amorphous SiO$_2$ with 4.1×10¹⁴ OH/cm², reaction O-[C3H9Si]* + MoO2Br2 → O-MoOBr2(O[C3H9Si])* at a full inhibitor layer of (dimethylamino)trimethylsilane (bound by SiMe3(NMe2) + H* → SiC3H9* + C2H7N; 2.8 per nm²), cell footprint 1.45 nm² by r2SCAN+rVV10 (remark: one patch of a glass that a learned potential made; the slab has a lower form) → shorter forming-or-breaking Si-O distance at the TS 1.97 Å, TS Si···O distance, longer reacting contact 2.08 Å, interatomic distance between the reacting molybdenum and oxygen atoms at the transition state 2.25 Å